Computed values

TaGe$_2$ (space group P6$_2$22, no. 180) (compare: mixture) was studied in LDA, where its calculated band gap in LDA equals 0.00 eV. In the lab, it shows a band gap of 0 eV (C40, a metal, no gap).